{"formula": "In3GaP2Sb2", "sg": "R3m", "case": "+2.4% isotropic strain within the (0001) plane", "xc": "SevenNet-0 (machine-learned potential)", "mean atomic volume [Å³/atom]": 30.5}
{"formula": "ZnSi3", "sg": "P-6m2", "xc": "hybrid DFT (HSE06)", "mean atomic volume [Å³/atom]": 14.7}